DFT results

In(EtCp) adsorbed on hydroxylated α-Al2O3(0001), with 15.3 bridging OH per nm², undissociated, 0.73 molecules/nm²
functional: HSE06-D3//r2SCAN+rVV10
remark: not checked against measurements
adsorption energy, negative when adsorption is favourable: -0.84 eV

MoOCl2 adsorbate on the Si termination of hexagonal MoSi2(10-11)
functional: RPBE//rev-vdW-DF2
remark: the same calculation in rev-vdW-DF2 missed its lab check
surface binding energy of the adsorbate, E_b (negative if bound): -2.69 eV
ΔE_f [Mo(s), HCl(g), H2O(g), H2(g) reference]: -2.11 eV

HI* on Si-terminated HfSi(210) (cell axes b < c < a)
functional: rev-vdW-DF2
remark: this method missed its lab check
surface binding energy of the adsorbate, E_b (negative if bound): -0.74 eV

cyclo[CH(CH2CH3)CH2CH2CH2CH2] adsorbed on Ru(0001)
functional: rev-vdW-DF2
remark: this method missed its lab check
surface binding energy of the adsorbate, E_b (negative if bound): -0.85 eV
formation energy with CH4(g) and H2(g) as reference states: 3.78 eV